crystal; symmetry; case; theory; remark; result
As2Ga7P5; No. 44; Zn_Ga (site 4 of 4), substituted fraction x = 1/14; HSE06; -; "theoretical maximum gap around the Fermi energy 1.485 eV; theoretical electronic gap between occupied and empty levels 0.000 eV"
LaH2Cl; R-3m; -; PBEsol+D3; -; m_h* (harmonic average over directions) 0.431 mₑ
HfNb2MoC4; C2/m; (010) surface, 4.7 Å film; r2SCAN+SOC; doubtful: it includes the strain energy of another functional's geometry; specific surface energy 3.24 J/m²
ordered Ta1.5Nb0.5Mo; No. 123; (110) slab, 4.5 Å thick layer; HSE06; doubtful: it includes the strain energy of another functional's geometry; specific surface energy 2.83 J/m²